A gain peak (mostly the antisymmetric C-H stretch of CH3 bonded to Si) in the infrared difference spectrum (after less before, reacting groups only, field normal to the surface, 20 cm-1 line width) of the step SiHMe3 → SiMe3* + H* on bare Ir(111) (1.0 nm² cell) was studied in r2SCAN+rVV10 (remark: not checked against measurements; the product may have lower forms), where its IR band strength gained per cell, quoted for a single line with the same peak height equals 25 km/mol.
Within r2SCAN on HSE06 geometries, the N_O–In_Hf complex in monoclinic HfO2 [#14] (charge +1, spin 1/2, on the O site with 3 Hf at a mean 2.08 Å, about C1 symmetry, nucleus: O with 3 Hf at 2.05 to 2.11 Å, 2.7 Å from the atom with the most spin) is found to have a ¹⁷O nuclear quadrupole coupling e²Qq/h of -0.82 MHz and a spin-up minus spin-down electron count in the atom's Voronoi cell of 0.032 electrons.